Computed values

Formula	Symmetry	Theory	Remark	Magnetic moment [μB per atom]
LiMoNS	Cm, no. 8	r²SCAN+rVV10	-	0.00
SrLaCoTiO6	R-3, no. 148	r²SCAN+U	-	0.00
SrLaC3	I213, no. 199	DFT (r2SCAN)	-	0.18
manganese(II) bicarbonate	Pbca, no. 61	r²SCAN+U+rVV10	-	0.00
TiOsIrGa	F-43m, no. 216	DFT (r2SCAN)	-	0.00
RbNaCoO3	P21/m, no. 11	r²SCAN+U	-	0.00
lutetium oxyfluoride	Imma, no. 74	DFT (r2SCAN)	-	0.00
AlVI6	C2/m	r²SCAN+rVV10	-	0.00
Li2Al	F-43m	DFT (r2SCAN)	-	0.00
Li2YScMg2Si3	Pm, no. 6	DFT-PBE	-	0.00
Ca2MnTcO6	C2/m, no. 12	DFT (r2SCAN)	-	0.00
Ca5Os2N6	I4/mmm	DFT-PBE	-	0.00
BaMg2Ga2N4	Cm, no. 8	DFT (r2SCAN)	-	0.00
SrCa2F6	Immm, no. 71	r²SCAN+rVV10	-	0.00
Tl3AgICl3	R3m	r²SCAN+rVV10	-	0.00
Gd5NiPb3	P63/mcm, no. 193	DFT (r2SCAN)	-	0.00
LuPaIr2	Pmmn, no. 59	DFT (r2SCAN)	-	0.00
Na2PdH3	P4/mmm	hybrid DFT (HSE06)	-	0.00
RbLi4F5	Cmcm, no. 63	r²SCAN0	-	0.00
Ta5C4S	R-3m, no. 166	r²SCAN+rVV10	-	0.00
Li2SrPbO4	I-42m	DFT (r2SCAN)	-	0.00
Ca2MnTeO6	P21/c	r²SCAN+U	-	0.00
Tb2TeO6	P312	DFT (r2SCAN)	4f moments left out	0.00
rhenium dinitride	P21/c, no. 14	DFT (r2SCAN)	-	0.00
Na3Cr4O8	R-3m, no. 166	DFT (r2SCAN)	-	0.73
Mn2RuPd	Fm-3m	DFT (r2SCAN)	-	0.00
Li2MgF4	Imma	DFT (r2SCAN)	-	0.00
TiPtSi	Pnma	DFT-PBE	-	0.00
EuB2OF6	P1, no. 1	DFT (r2SCAN)	the magnetic order is undecided	0.70
K2AuSb	Cmcm, no. 63	hybrid DFT (HSE06)	-	0.00
CsMnWCl7	P42/mmc, no. 131	r²SCAN+rVV10	-	0.00
Li5P3O4N4	P1, no. 1	DFT (r2SCAN)	-	0.00